Simulation summary

adsorbed SiClF on silicon-terminated MoSi$_2$(10-11) (hexagonal polymorph) by optB88-vdW//rev-vdW-DF2 (remark: the same calculation in rev-vdW-DF2 missed its lab check; some starts fell apart, so it may be short-lived) -> formation energy referenced to gas-phase HF, SiH$_4$, HCl and H$_2$ -2.96 eV
Si(111), with one H on each top Si atom, ordered monolayer of the alkene C10H20 (Si-H* + R-CH=CH2 → Si-CH2CH2R*, R = octyl) by r²SCAN+rVV10 on rev-vdW-DF2 geometries (remark: this kind of calculation missed its lab check) -> grafting density σ with minimum energy per molecule (σ = 3.13, 3.91 or 5.21) 3.91 molecules/nm²
aqueous ionization of [Cu(C$_5$H$_7$O$_2$)(H$_2$O)$_4$]⁺ to [Cu(C$_5$H$_7$O$_2$)(OH)(H$_2$O)$_2$] and H⁺ accompanied by H$_2$O loss, ligand, in any protonation state: acetylacetonate by ωB97M-V/C-PCM//B3LYP-D4 with no outer waters and a literature proton hydration energy (remark: the same calculation in ωB97M-V/SMD missed its lab check) -> dissociation constant (pKa, 25 °C) 8.0
CH$_3$CH(CH$_3$)NC(CH$_3$)N* → CH$_3$C(CH$_3$)NC(CH$_3$)N* + H* on Co/Si-terminated CoSi(100) by rev-vdW-DF2 (remark: not checked against measurements) -> ΔE$_{rxn}$ (species adsorbed separately) 0.45 eV
clean W(110), methoxo(methyl)bis(methylcyclopentadienyl)hafnium adsorbed on a full inhibitor layer of (dimethylamino)trimethylsilane (bound by SiMe3(NMe2) → SiC5H14N* + ½ H2; 2.0 per nm²), less one molecule per cell,, 1.48 nm² cell by transition-state theory on rev-vdW-DF2//r²SCAN+rVV10 (remark: not checked against measurements; with estimated vibrations) -> Arrhenius E$_a$ for molecular desorption at 250 °C 1.77 eV, lg(k$_{des}$/s⁻¹), molecular desorption, T = 150 °C 1.0, lg(k$_{des}$/s⁻¹), molecular desorption, T = 250 °C 5.1, lg(k$_{des}$/s⁻¹), molecular desorption, T = 350 °C 7.8
Si0.5Ge0.5(100)-(2×1), with one H on each dimer atom, then modified (added HF: 0.8 per nm²), recoil ejection of SiHF from the surface, kick along the outward normal to the group SiHF as a whole, which has 2 Si-Si bonds to the surface and whose Si lies 1.47 Å below the highest atom, 1.22 nm² cell at 0 K, one trajectory after a recoil of 7.019 eV by r²SCAN molecular dynamics -> pull-back force on SiHF at 10.3 fs 2.92 eV/Å, pull-back force on SiHF at 20.8 fs 3.57 eV/Å, pull-back force on SiHF at 34.3 fs 3.32 eV/Å, pull-back force on SiHF at 52.3 fs 2.67 eV/Å, pull-back force on SiHF at 79.3 fs 0.52 eV/Å, pull-back force on SiHF at 115.3 fs 0.06 eV/Å
bare NiSi(010), in the setting Pnma, whose b is the shortest axis, C atom (bonded to 3 F and C) of intact adsorbed CF3COOH, coverage 0.89 per nm² by RPBE ΔSCF on r²SCAN+rVV10 geometries (remark: its lab check passed, but had no case like this; the thin slab distorts; the surface is metastable, as it has a lower form; at best metastable, as a reacted form is lower) -> Fermi-referenced C 1s XPS binding energy calibrated to a single measured peak 291.50 eV
reaction SiH$_2$(OH)-SiH$_3$ + H2O (Si-Si cleavage, aqueous, Si cluster model), 3 further explicit waters, in pure water, direct path with no adduct by r²SCAN-D4/SMD//B3LYP-D4 (remark: this method missed its lab check; the change with temperature is unreliable) -> log10 of the per-bond transition state theory rate in s⁻¹ at 80 °C in pure H2O -3.0, log10 of the per-bond transition state theory rate in s⁻¹ at 160 °C in pure H2O -1.4
P-doped 4H-SiC (P6₃mc, 1.0×10²¹ cm⁻³, 2.08% of Si sites substituted), periodic array of neutral dopants, site beside 4 C (quasi-cubic), at the undoped r2SCAN lattice, site symmetry 3m, no spin-orbit coupling by LAK on r²SCAN geometries (remark: not checked against measurements; another form is close in energy, and other methods may prefer it) -> E$_F$ relative to the CB edge 0.322 eV
non-crystalline In-Ga oxide of metal composition In:Ga = 1:2, O atom (bonded to 1 In and 2 Ga at 1.84 to 2.15 Å), defect-free, quenched sample 1 by LAK on r²SCAN geometries (remark: such values missed their lab check; a learned potential made the glass) -> ¹⁷O QCC (C_Q) 4.70 MHz
asymmetric 27.8° grain boundary (2 -8 7)/(-10 4 1) (Σ13) in bcc Mo by DFT (r2SCAN) (remark: not checked against measurements) -> γ$_{GB}$ 2.17 J/m2
amorphous In-Ga-Zn oxide (In:Ga:Zn = 1:1:4), In atom (with a share of the trapped electrons; neighbours O at 2.10, 2.33 and 2.34 Å; nearest metal Zn at 3.21 Å; 2.38 Å from the defect) at interstitial H (charge -1; as a hydroxyl; nearest metals In at 2.4 Å, Zn at 2.5 Å, In at 2.6 Å, Zn at 2.6 Å and Ga at 3.5 Å) by LAK ΔSCF on r²SCAN geometries (remark: not checked against measurements; a learned potential made the glass; it may ionize in a larger cell; metals trap two of the electrons, and in HSE06 such forms are almost never as stable as charge +1; without the cell's charged background, about 0.2 eV higher per unit of positive charge) -> core-electron binding energy shift ΔCEBE of In 3d from the In mean in the defect-free film -0.74 eV
SiH3(NiPr2) adsorbed on bare Rh(111), coverage 1.01 per nm², reacted: split into SiC6H14N (on Rh) and 3 × H (on Rh), 3 Si-H bonds opened by vdW-DF2 (remark: the same calculation in r2SCAN+rVV10 missed its lab check; other products may be lower) -> ΔE$_{ads}$, reactive, from the gas phase (exothermic < 0) -2.63 eV
gas-phase ligand-exchange reaction Zn(C$_2$H$_5$)$_2$ + Al(CH$_3$)$_3$ → Zn(C$_2$H$_5$)(CH$_3$) + Al(C$_2$H$_5$)(CH$_3$)$_2$ by PW6B95-D3(BJ) on a saddle from the learned potential OrbMol-v2 (remark: not checked against measurements; DFT didn't confirm this saddle) -> electronic energy of the singlet transition state relative to the separated reactants -55.4 kJ mol⁻¹
beta-SiC, Ta-for-C substitution, charge +3, Ta relaxed off the site, like an interstitial beside a vacancy, no free-carrier scattering, 1e20 defects/cm³, 300 K, relaxation-time approximation by HSE06 (partly with r²SCAN force constants) + T-matrix and Boltzmann transport (remark: the same calculation in r2SCAN missed its lab check on dopants that give free carriers; the defect's scattering is probably a little low; may not be converged in the phonon mesh) -> phonon frequency at 50% cumulative lattice thermal conductivity 1.9 THz, phonon MFP at 50% thermal conductivity accumulation 1600 nm
aqueous ligand substitution [Ge(OH)$_4$] + C$_2$H$_6$O$_2$ → [Ge(C$_2$H$_5$O$_2$)(OH)$_3$] + H$_2$O, ligand, in any protonation state: ethylene glycol by ωB97M-V/SMD//B3LYP-D4 with 12 explicit outer waters plus a DLPNO-CCSD(T) correction found without them (remark: not checked against measurements, and ωB97M-V/SMD's mean absolute error on binding constants is 1.8 log units) -> log K value for the reaction at 25 °C -0.5
thermal atomic layer deposition of CoSi$_2$ from sequential pulses of Co(Me-amd)2, SiH$_4$ and H$_2$ on the Si-terminated CoSi$_2$(111) surface, doses: 10 Pa for 2 s then 100 Pa for 10 s then 100 Pa for 10 s, with 5 s purges, Me-amd: N,N'-dimethylacetamidinate by a mean-field microkinetic model on r²SCAN+rVV10//rev-vdW-DF2 (worse than guessing on published processes) (remark: this model missed its lab check; growth from the precursor alone may be false; the precursor already loosens a ligand as it lands; the model has no sink for the precursor's carbon, so any that stays limits growth; the precursor may be bound too weakly, as this method favours another spin; unlimited, CVD-like growth from an endless supply of gas, with solid C favoured; the amount may depend on the film's assumed reach) -> net areal density of Co atoms added per cycle at 300 °C 120 atoms/nm², net areal density of Si atoms added per cycle at 300 °C 240 atoms/nm²
pristine (-111) facet of m-ZrO$_2$, C atom (in C2H6N; bonded to 3 H and N; C-N 1.44 Å) of reacted Zr(NMe2)4 (split into C6H18N3Zr (on O and Zr) and C2H6N (on Zr)), coverage 0.75 per nm² by PBEsol ΔSCF on r²SCAN+rVV10 geometries (remark: not checked against measurements; other products may be lower) -> ΔE$_b$(C 1s) vs. gas-phase Zr[N(CH3)2]4 (C bonded to 3 H and N) -0.73 eV
α-Ti in P63/mmc, N migration by the interstitial mechanism, path: the lowest for long-range travel by RPBE (remark: the same calculation in PBEsol missed its lab check) -> lowest principal component of the activation elastic dipole tensor, transition state minus the orientation average of the ground state (positive if the crystal expands) -3.3 eV, ΔP$_2$ (ΔP$_1$ ≤ ΔP$_2$ ≤ ΔP$_3$), principal values of the saddle-point elastic dipole minus the orientation-averaged ground-state dipole, positive = expansive -0.4 eV, max. principal value of the migration dipole tensor, transition state minus orientational average of the ground state (> 0 for expansion) 8.5 eV
amorphous 4:2:3 indium-gallium-zinc oxide, H atom (of a hydroxyl; nearest O at 0.979 and 1.86 Å; its O has Ga at 1.95 Å (which has 4 O), Zn at 2.02 Å (4 O), Zn at 2.25 Å (5 O)) at interstitial H (charge -1; as a hydroxyl; nearest metals Ga at 2.3 Å, Zn at 2.5 Å, Zn at 2.5 Å, Zn at 2.5 Å and Ga at 2.6 Å) by HSE06 on r²SCAN geometries (remark: such values missed their lab check, which had only other elements; a learned potential made the glass; it may ionize in a larger cell; metals trap two of the electrons, and in HSE06 such forms are almost never as stable as charge +1) -> ²H quadrupole coupling constant C_Q 0.253 MHz, electric field gradient asymmetry parameter 0.03
Pca2₁ Hf$_{0.5}$Zr$_{0.5}$O$_2$ with 6.25% Sc on cation sites and 3.12% F on anion sites, stress-free, one quasi-random Hf15Zr15Sc2O62F2 cell by hybrid DFT (HSE06) (remark: not checked against measurements) -> unit-cell parameter a 5.254 Å, b lattice parameter 5.044 Å, c lattice parameter 5.078 Å
InGaZnO4 in P2/m, vacancy of O next to interstitial H, with its cations ordered, on the O site with 3 In + 1 Zn neighbours at a mean 2.12 Å, net spin 1 μB at charge +2 and 0 μB at charge +1, in a metastable form at charge +1 by DFT (r2SCAN) (remark: one charge is never the lowest (negative U); the pair isn't bound at some charges) -> mass-weighted lattice relaxation ΔQ between the +2 and +1 charge states 7.03 amu^½ Å, largest atom displacement on changing charge state, +2/+1 0.78 Å
hydroxylated α-Al$_2$O$_3$(0001) (15.3 bridging OH/nm²), ordered monolayer of the aminosilane C15H35NSi (O-H* + R-SiMe2(NMe2) → O-SiMe2R* + HNMe2, R = undecyl), 3.41 molecules per nm², 2 per cell by rev-vdW-DF2 (remark: not checked against measurements) -> per-molecule reaction energy ΔE$_r$ (from the uncoated surface and gaseous reactant, ΔE$_r$ < 0 favorable) -0.19 eV, reaction energy per unit area relative to the uncoated surface and gas-phase molecules (negative = favorable) -0.6 eV/nm²
Pt in Fm-3m, freestanding 0.23-nm-thick (111)-oriented thin film, 1 atomic layer by RPBE on rescaled PBEsol geometries -> electronic density of states at the Fermi energy, N(E$_F$) 2.24 states/(eV atom)
wurtzite Al0.67Sc0.33N with P on 8.33% of the anion sites, stress-free, one quasi-random Al32Sc16P4N44 cell by hybrid DFT (HSE06) (remark: the same calculation in r2SCAN+rVV10 missed its lab check) -> ε∞ (E ⊥ c) 5.16, ε$_∞$,∥ 5.55
O vacancy near the interface of La-doped HfO2/SiO2 on Si(001), 0.3 Å into the amorphous SiO2 from interface 3, the second interface of SiO2 with HfO2, total charge +1, reaction: H in the O vacancy → the vacancy + H on a nearby anion by DFT (r2SCAN) (remark: one path at one site in one model; only H's modes are counted; not checked against measurements) -> ΔZPE of the forward barrier for H -0.073 eV, ZPE correction to the forward barrier (D) -0.052 eV, ZPVE correction to the reverse reaction barrier with H -0.149 eV, ΔZPE of the reverse barrier with deuterium -0.106 eV, change in reaction energy due to zero-point energy, for hydrogen 0.076 eV, ΔZPE of reaction for D 0.054 eV
bare C54-phase TiSi$_2$(001), surface Ti atom (bonded to 8 Si, and to N of the adsorbate; level with the adsorbate-free surface's top heavy atom) beside intact adsorbed N2H4, coverage 0.64 per nm² by r²SCAN+rVV10 (remark: the thin slab distorts; the surface is metastable, as it has a lower form) -> smallest bonded Ti–Si distance 2.58 Å, Ti-Si bond length (max) 2.93 Å, r(Ti_surf–N_ads) 2.22 Å
HI* → H* + I* on Co(0001) by r²SCAN+rVV10//rev-vdW-DF2 (remark: not checked against measurements) -> ΔE$_{rxn}$ (species adsorbed separately) -2.28 eV
aqueous-phase scission of the silicon–oxygen bond in Si(OH)F$_2$-OSiH$_3$ (a molecular model for SiO$_2$) by HF, 3 further explicit waters, etchant at 1 mol/L, associative path by ωB97M-V/SMD//B3LYP-D4 (remark: this method missed its lab check) -> ΔG$_{RC}$ relative to isolated reactants (T = 25 °C) 20.4 kJ mol⁻¹, Gibbs energy change at 25 °C on going from the separated reactants to transition state 1 (Si-F formation accompanied by 2 H transfers) 35.2 kJ mol⁻¹, ΔG of the first intermediate (adduct) vs. separated reactants at 25 °C 10.4 kJ mol⁻¹, relative Gibbs energy of the adduct INT2 (25 °C, separated reactants as zero) 27.6 kJ mol⁻¹, G(TS3, Si-O breaking) − ΣG(isolated reactants) at 25 °C 28.3 kJ mol⁻¹, G(product complex) − G(separated reactants) at 25 °C 22.3 kJ mol⁻¹
amorphous SiO2 with 4.1 OH per nm², reaction O-H* + Ru(C6H6)(chd) → O-Ru(C6H6)(chd·H)* (Ru(C6H6)(chd) = (benzene)(1,3-cyclohexadiene)ruthenium) at a full inhibitor layer of bis(dimethylamino)dimethylsilane (bound by SiMe2(NMe2)2 + H* → SiC4H12N* + C2H7N; 2.1 per nm²), 1.45 nm² cell, gas at 10 Pa by transition-state theory on rev-vdW-DF2//r²SCAN+rVV10 (remark: not checked against measurements; one patch of a glass that a learned potential made; the slab has a lower form; with estimated vibrations) -> Arrhenius parameter E$_a$ for the rate constant from the adsorbed state at 250 °C 2.21 eV, base-10 logarithm of the unimolecular rate constant from the adsorbed state in s⁻¹ at 250 °C -8.8, lg(k$_{rev}$/s⁻¹), T = 250 °C 7.3, log10 of the gross forward rate per site in s⁻¹ at 250 °C, not corrected for the reverse reaction -16.9
amorphous sp²-bonded BN, reaction B-N + HF → B-F + H-N of one molecule with one B-N bond, lowest found in a search over such bonds by r²SCAN+rVV10 (remark: barely checked against measurements; the glass is a bond-switching model; probably about 0.2 eV too low, to judge by coupled cluster on molecules; the molecule may have easier ways to react) -> transition state energy E$_{TS}$ (referenced to the free gas and pristine glass) -0.64 eV
m-Hf$_{0.5}$Zr$_{0.5}$O$_2$ (001) slab in vacuum (P21/c, 6 cation layers), Hf and Zr in alternate planes, with 2 NH3 taken up on each face per 27 Å² cell by r²SCAN on r²SCAN+rVV10 geometries (remark: not checked against measurements) -> surface energy per unit area (mean of both faces, relative to the crystal and free NH3 at 0 K) 0.42 J/m2, relative energy ΔE taking the bulk m-phase (P21/c) and isolated NH$_3$ at 0 K as zero 118.0 meV per cation, bulk energy difference ΔE, parent phase minus monoclinic (P21/c) phase 0.3 meV per cation, E$_{ads}$ per NH$_3$ on the clean slab (negative if exothermic) -1.033 eV